DFT results

Nb2Ni4Si8TiZr (I4mm); r²SCAN; density of states N(E) averaged over approximately E_F ± 0.4 eV 0.601 states/eV per atom; alloy formation enthalpy from the P4mm parent compounds TiNbNi2Si4 and ZrNbNi2Si4 12.67 meV per atom
ZrSiTe (P4/nmm), sheet, 1 layer; r2SCAN+D3(BJ) (remark: doubtful); electron work function 4.85 eV
orthorhombic LaO4Ta, barium on the lanthanum site, 1/4 substitution; HLE17; calculated widest band gap in the vicinity of the Fermi level 1.997 eV; calculated HOMO-LUMO gap 0.656 eV
NiY2Zn (Fm-3m), copper on the nickel site, 1/8 substitution; r²SCAN; density of states N(E) averaged over approximately E_F ± 0.4 eV 0.647 states/eV per atom
Co2NiGa3 (P4/mmm), (110) surface, 7.9 Å film; r2SCAN+rVV10; density of states N(E) averaged over approximately E_F ± 0.2 eV 0.422 states/eV per atom; degree of spin polarisation around E_F -28.11 %; maximum atom-resolved spin moment 1.246 μB
Ag2AlPd2 (110) (I4/mmm), slab thickness = 6.1 Å; r²SCAN (remark: doubtful); density of states N(E) averaged over approximately E_F ± 0.2 eV 0.255 states/eV per atom
MgCdS2 (P3m1), neutral Mg vacancy (site 1 of 3), 48-atom cell, from the pure elements; PET-OMat-S (machine-learned potential); E_form 5.15 eV
MoNi3Pt4 (C2/m), cobalt on the nickel site (next to 4 Mo and 8 Pt), 1/12 substitution; r²SCAN; energy of substitution -0.08 eV
Ge3NiPt2Ti3 (P3m1), neutral titanium vacancy (next to 6 Ge, 3 Ni and 1 Pt), calculated in a cell of 36 atoms; mTASK; calculated widest band gap in the vicinity of the Fermi level 0.876 eV; calculated HOMO-LUMO gap 0.000 eV
In2Al3P5 (C2), (100) surface, 4.4 Å film; PBEsol; mean NN distance 2.458 Å; distance between the top and bottom atomic planes of the slab 5.336 Å; minimum nearest-neighbour distance 2.309 Å
Nb7Au (P4/mmm), Ta substituting for Nb (site 3 of 3), 1 in 28; SOGGA; density of states N(E) averaged over approximately E_F ± 0.4 eV 0.857 states/eV per atom
CoP2O7 (C2); r²SCAN; lattice parameter a 6.559 Å; unit-cell parameter b 7.789 Å; cell length c 4.499 Å
La4O (Pm-3m), fluorine on the oxygen site, with 25% fluorine; r²SCAN; density of states N(E) averaged over approximately E_F ± 0.4 eV 1.078 states/eV per atom
AuPd6Sn12 (R-3), neutral tin vacancy (4-fold site), calculated in a cell of 38 atoms; LDA; density of states N(E) averaged over approximately E_F ± 0.4 eV 0.458 states/eV per atom
1T-NbTe2, bismuth on the niobium site, with 11.1% bismuth; rMS-RPBEl (remark: doubtful: the cells may differ in a second way, such as a distortion that only some of them made, so their differences needn't come from the stated change); density of states N(E) averaged over approximately E_F ± 0.4 eV 0.497 states/eV per atom
Al2As2InSb (P3m1), neutral antimony vacancy (next to 1 Al and 3 In), calculated in a cell of 48 atoms; r2SCAN+rVV10 (remark: doubtful); total spin magnetic moment of the cell 0.334 μB; maximum atom-resolved spin moment 0.047 μB
HfSeTi2 (Cmcm); HISS; calculated bandgap energy 0.00 eV
Ir2NpSi2 (100) (P4/nmm), slab thickness = 6.1 Å; PBEsol (remark: not the ground state); density of states N(E) averaged over approximately E_F ± 0.2 eV 1.921 states/eV per atom; degree of spin polarisation around E_F 69.34 %; maximum atom-resolved spin moment 3.681 μB
CrPt5 (Cmmm); HSE06; density of states N(E) averaged over approximately E_F ± 0.2 eV 0.598 states/eV per atom; degree of spin polarisation around E_F 34.30 %; maximum atom-resolved spin moment 3.365 μB
Zr3Co2PtAl3 (P-62m), (10-10) surface, 12.0 Å film; rVV10; calculated bandgap energy 0.00 eV
Ag3F12Sb (P-1), chlorine on the fluorine site (site 2 of 6), 1/24 substitution; r2SCAN+rVV10; energy of substitution 1.07 eV
Bi2La4Sb2ScZr3 (C2); PET-OMat-S (machine-learned potential); bulk modulus K 64 GPa
AsB3PSb (010) (Cm), slab thickness = 3.4 Å; HSE06; calculated minimum vertical band gap 2.309 eV
double perovskite Ca2O6SbSc (010), slab thickness = 5.6 Å; HSE06; mean NN distance 1.986 Å; distance between the top and bottom atomic planes of the slab 4.868 Å; minimum nearest-neighbour distance 1.892 Å